Computed values

Compound & System & Functional & Aluminum 2p3/2 core-electron binding energy shift (ΔCEBE) from the same level in the substrate [eV] & Initial-state component of the Al 2p3/2 binding energy shift with respect to the substrate line [eV] & Relaxation contribution to the Al 2p3/2 chemical shift with respect to the substrate peak [eV] \\
\hline
bare α-Al2O3(0001) & surface Al atom (bonded to 3 O, and to N of the adsorbate; 0.3 Å above the adsorbate-free surface's top heavy atom) beside intact adsorbed N2H4, coverage 0.73 per nm² & r2SCAN ΔSCF on r2SCAN+rVV10 geometries & -0.39 & -0.79 & 0.40 \\